Calculated properties

Q: What does r2SCAN give for the (411) surface of Mg5Tl2Ga (I4/mcm)?
A: The work function is 3.77 eV.